DFT results

compound	symmetry	system	theory	result
Rb2PdPtO4	Amm2	-2.4% biaxial strain in the (100) plane	PBEsol	density of states within about 0.2 eV of the Fermi level 0.742 states/eV per atom; energy relative to the unstrained cell 5.589 meV/atom; mean in-plane stress, positive in tension -1.567 GPa
SnHfSi2O8	I-4m2, no. 119	-	PBEsol	bulk modulus 217 GPa